Computed values

Q: What does r²SCAN+rVV10 give for a surface Zn atom (bonded to 3 O, and to N of the adsorbate; level with the adsorbate-free surface's top heavy atom; one of 2 alike) beside the adsorbed product of the step Zr(NMe2)4 → Zr(NMe2)3* + NMe2* on ZnO(10-10) (wurtzite, clean surface) (0.75 nm⁻² coverage) (remark: the product may have lower forms)?
A: The shortest bond length Zn-O is 1.94 Å, the longest bond length Zn-O is 2.05 Å and the bond length Zn-N (to the adsorbate) is 2.04 Å.